Calculated properties

When the band of the C-H stretch of CH2 bonded to three Ru (the lower in wavenumber of 2 such; one mode per cell) at the reacting site after the step Me* → CH2* + H* (earlier: Me is adsorbed alone) on bare Ru(0001) (1.0 nm² cell) is calculated with rev-vdW-DF2 (remark: the product may have lower forms), the average interatomic distance in the bonds that stretch is 1.215 Å.
When a Cu-for-B substitution in c-boron nitride (net spin 1 μB at charge -1 and 0 μB at charge -2) is calculated with HISS (remark: such values missed their lab check), the classical (Franck-Condon) emission energy for radiative electron capture at charge -1 is 1.97 eV, the vertical optical ionization energy, electron to the conduction band, initial charge state -2 is 2.91 eV, the E_em^vert (h⁺ capture, initial q = -2) is 3.75 eV and the vertical valence-band-to-defect transition energy, initial charge -1 is 4.68 eV.
When a Si-for-Al substitution neighboring an Y-for-Al substitution in aluminum nitride (charge -1, atom: Si with 4 N at 1.80 to 2.26 Å and 1 Al at 2.57 Å, part of the defect) is calculated with r2SCAN, the ground-state Bader charge of Si is 1.78 e.
When an ordered monolayer of the thiol C10H5F17S (R-SH → RS* + H*, R = 1H,1H,2H,2H-perfluorodecyl, H* on a surface anion) on bare hexagonal La2O3(0001) (2.99 molecules per nm², 2 per cell) is calculated with rev-vdW-DF2 (remark: this kind of calculation missed its lab check; includes a rearrangement of the surface), the coating thickness t (highest atom of the surface before coating to highest atom of the monolayer, H ignored) is 12.8 Å.
When (0001) cleavage with Ca replacing Co atoms at the fracture plane in cobalt (P63/mmc) (4.78 Ca per nm² or 1 per 4 primitive cells of the plane, neutral cell, cut between atomic planes 1.98 Å apart) is calculated with r²SCAN on rescaled PBEsol geometries (remark: the same calculation in PBEsol missed its lab check), the change in relaxed work of separation per Ca atom (bulk-to-surface segregation energy, negative if embrittling) is -4.14 eV and the relative change in relaxed cleavage energy compared with the pristine crystal is -71.6 %.
We ran ωB97M-V/C-PCM//B3LYP-D4 on aqueous Hf-O scission with HF as the etching species (Hf(OH)3-OHf(OH)3 cluster for HfO2) (2 further explicit waters, etchant at 1 mol/L, a path on which the metal first binds the new group) (remark: this method missed its lab check; the change with temperature is unreliable; the metal has fewer neighbors than in many solids, so may react far more easily than its film; the metal may hold too few waters; ωB97M-V's barriers on metals are below measured ones; forms with a further bridge, which can be much lower, were left out) and found that its log10 of the Eyring rate constant per bond (s⁻¹) at 80 °C and 1 M etchant is 1.1.
We ran r²SCAN+rVV10//rev-vdW-DF2 on the reaction SiH2I2* → SiH2I* + I* on Ni-terminated δ-Ni2Si(100) (axes b < a < c) precovered with 5.7 CO per nm² (1.05 nm² cell) (remark: the same calculation in rev-vdW-DF2 missed its lab check on clean surfaces' barriers; the layer rearranges into a higher form than its reference, and a lower one may exist) and found that its reverse E_a relative to isolated adsorbed products is 1.20 eV, its energy of the activated complex relative to the reactant in the gas phase is -1.38 eV and its E_TS(covered) − E_TS(clean), both relative to the gas phase is 1.14 eV.
We ran r²SCAN+rVV10 on the P21/c monoclinic phase of ZrO2 with Gd dopants at 12.5% of cation sites and charge-neutralizing O vacancies at 3.12% of sites (clamped to the polar phase's (001) plane at +2% biaxial strain, in its own lowest orientation, one quasi-random Zr28Gd4O62 cell) and found that its density ρ is 6.009 g/cm3 and its effective polar phonon wavenumber is 332 cm⁻¹.